Within the DFT code (rVV10), Cu2(fumarate)(fumarate)(difluoropyrazine) is found to have a binding of CF4 of 27.6 kJ/mol, a binding of NF3 of 24.2 kJ/mol, a density of 0.992 g/cm³ and a largest sphere that passes of 5.3 Å.